First-principles data

1. orthorhombic ZrMoN2 in Pnma: DFT-r2SCAN incompressibility 291 GPa
2. CaGaAlSe4 in Ama2: r2SCAN+rVV10 ρ_calc 4.31 g/cc, formation energy ΔE_cp relative to the most competing phases 9 meV per atom, cohesive energy (E_coh) 4.11 eV per atom
3. Cd5SeS4 in R3m, (01-120) surface: band alignment in G0W0 (on r2SCAN's bands) E_vac − E_VBM (G0W0, lowest-energy surface) 6.89 eV, electron affinity from one-shot GW 4.91 eV
4. monoclinic Ba2SiSe4 in P21/m: r2SCAN+rVV10 G 17 GPa, Young modulus 43 GPa
5. beta-niobium subcarbide: DFT-PBEsol incompressibility 256 GPa
6. cubic Rb2LiYI6 in Fm-3m: DFT-r2SCAN net magnetic moment μ 0.0 μB per atom
7. spiroffite (Mn2Te3O8): r2SCAN+rVV10 ρ_calc 5.19 g/cc, formation energy ΔE_cp relative to the most competing phases 34 meV per atom, cohesive energy (E_coh) 4.31 eV per atom
8. orthorhombic GdSn2(131) slab in Cmcm: DFT-r2SCAN r2SCAN energy change on adsorption of NH3 without dissociation -1.08 eV
9. monoclinic HfTi3O8 in P2/c, substitutional copper impurity at the titanium site: r2SCAN, against HSE06's band edges donor CTL below the CB minimum 3.80 eV, acceptor ionization energy 0.99 eV, distance of the deepest charge transition level from the closer band edge 2.10 eV
10. tetragonal KAlSe2(110) slab in I4/mcm: DFT-r2SCAN ionisation energy 3.6 eV
11. Ni20Sn3B6 in Fm-3m, (100) surface, no spin: RPBE E_vac − E_F 4.5 eV
12. SrSc2O4 in Pnma: the study of doping limits (r2SCAN, against HSE06's band edges) n-type pinning energy below the CBM 0.14 eV, Fermi-level limit for hole doping, measured upward from the top of the valence band 0.66 eV
13. Hf10Ga3Sb3 in P-62m: DFT-r2SCAN ρ_calc 11.97 g/cc, formation energy ΔE_cp relative to the most competing phases 34 meV per atom, cohesive energy (E_coh) 5.54 eV per atom, Fermi-level density of states 0.44 per eV per atom
14. tetragonal Ru2Pt in I4/mmm: r2SCAN+rVV10 G 186 GPa, Young modulus 466 GPa
15. orthorhombic Cr2Rh3 in Cmcm: r2SCAN+rVV10 ρ_calc 10.25 g/cc, formation energy ΔE_cp relative to the most competing phases 38 meV per atom, cohesive energy (E_coh) 5.10 eV per atom, Fermi-level density of states 0.93 per eV per atom
16. hexagonal ThTiGe3(10-10) slab in P63/mmc: DFT-r2SCAN E_vac − E_F 4.1 eV